| Compound | Symmetry | System | Theory | Remark | Net p spin on the atom (in its PAW sphere) [electrons] |
|---|---|---|---|---|---|
| HfSiO4 | I41/amd, no. 141 | Ti–F defect pair (Ti_Hf–F_O), charge 0, spin 1/2, about Cs symmetry, nucleus: O with 1 Si at 1.63 Å, 1 Ti at 2.20 Å and 1 Hf at 2.21 Å, 2.2 Å from the atom with the most spin | HSE | - | -0.002 |
| θ-Al2O3 | C2/m | Si on Al's site next to Si on Al's site, charge +1, spin 1/2, on the Al site with 4 O at a mean 1.77 Å and the Al site with 4 O at a mean 1.77 Å, about Cs symmetry, nucleus: O with 2 Si at 1.73 Å and 1 Al at 1.88 Å, 1.73 Å from the atom with the most spin | HSE | this charge is never the stable one | 0.081 |
| baddeleyite (ZrO2) | - | La–Cl defect pair (La_Zr–Cl_O), charge +1, spin 1/2, on the O site with 3 Zr at a mean 2.09 Å, about C1 symmetry, nucleus: O with 4 Zr at 2.17 to 2.28 Å, 2.8 Å from the atom with the most spin | HSE | this charge is never the stable one | 0.020 |
| wurtzite AlN | P63mc | Zn on Al's site next to Zr on Al's site, charge +1, spin 1/2, about Cs symmetry, nucleus: N with 3 Al at 1.85 to 1.88 Å and 1 Zn at 1.96 Å, 3.3 Å from the atom with the most spin, mean of 2 alike | HSE | - | 0.040 |
| magnesium oxide MgO | Fm-3m, no. 225 | Li–B defect pair (Li_Mg–B_Mg), charge -1, spin 1/2, about Cs symmetry, nucleus: O with 5 Mg at 1.96 to 2.05 Å, 2.75 Å from the atom with the most spin | HSE | - | 0.021 |
| HfZrO4 | Pc | S on O's site, polar orthorhombic phase, Hf and Zr in alternate (001) planes, charge +3, spin 1/2, on the O site with 2 Hf and 1 Zr at a mean 2.11 Å, about C1 symmetry, nucleus: O with 2 Hf at 2.01 to 2.14 Å and 2 Zr at 2.23 to 2.33 Å, 4.15 Å from the atom with the most spin | HSE | this charge is never the stable one | 0.014 |
| tetragonal SrTiO3 | - | Ni replacing Ti, charge -1, spin 1/2, about C1 symmetry, nucleus: O with 1 Ni at 1.91 Å, 1 Ti at 1.99 Å and 4 Sr at 2.62 to 2.80 Å, 1.91 Å from the atom with the most spin | HSE | some of the distortion may be the host's own | -0.028 |
| monoclinic HfO2 | - | S–Mg defect pair (S_O–Mg_Hf), charge +1, spin 1/2, on the O site with 3 Hf at a mean 2.08 Å, about C1 symmetry, nucleus: O with 3 Hf at 2.07 to 2.13 Å and 1 S at 2.36 Å, 2.36 Å from the atom with the most spin | HSE | this charge is never the stable one | 0.047 |
| wurtzite GaN | - | Ca–As defect pair (Ca_Ga–As_N), charge +2, spin 1/2, about C1 symmetry, nucleus: N with 4 Ga at 1.94 to 1.97 Å, 3.28 Å from the atom with the most spin | HSE | - | 0.046 |
| α-quartz SiO2 | - | H–S defect pair (H_i–S_O), charge 0, spin 1/2, about C1 symmetry, nucleus: O with 2 Si at 1.61 Å, 2.45 Å from the atom with the most spin | HSE | this charge is never the stable one | 0.009 |
| monoclinic Ga2O3 | - | Li–Be defect pair (Li_Ga–Be_Ga), charge -2, spin 1/2, on the Ga site with 4 O at a mean 1.84 Å and the Ga site with 6 O at a mean 2.00 Å, about C1 symmetry, nucleus: O with 1 Be at 1.69 Å, 1 Ga at 1.88 Å and 1 Li at 2.26 Å, with the most spin | HSE | - | 0.698 |
| A-type La2O3 | - | H–N defect pair (H_i–N_O), charge +1, spin 1/2, on the O site with 6 La at a mean 2.73 Å, about C1 symmetry, nucleus: O with 4 La at 2.39 to 2.49 Å and 1 H at 2.41 Å, 3.02 Å from the atom with the most spin | HSE | this charge is never the stable one | 0.025 |
| rutile TiO2 | P42/mnm, no. 136 | F–Al defect pair (F_O–Al_Ti), charge +1, spin 1/2, about C1 symmetry, nucleus: O with 3 Ti at 1.90 to 2.01 Å, 2.79 Å from the atom with the most spin, mean of 2 alike | HSE | - | 0.018 |
| zircon (ZrSiO4) | - | N–La defect pair (N_O–La_Zr), charge +1, spin 1/2, about C1 symmetry, nucleus: O with 1 N at 1.37 Å, 1 Si at 1.75 Å and 1 Zr at 2.28 Å, 1.37 Å from the atom with the most spin | HSE | a lower, rearranged state exists | 0.109 |
| BN | F-43m, no. 216 | Si–C defect pair (Si_B–C_N), charge +1, spin 1/2, about C3v symmetry, nucleus: N with 4 B at 1.56 Å, 4.24 Å from the atom with the most spin, mean of 3 alike | HSE | probably depends on the cell's size | 0.013 |
| wurtzite ZnO | P63mc | Mo on Zn's site, charge +2, spin 1, about C3v symmetry, nucleus: O with 3 Zn at 1.97 Å and 1 Mo at 2.19 Å, 2.19 Å from the atom with the most spin | HSE | - | 0.001 |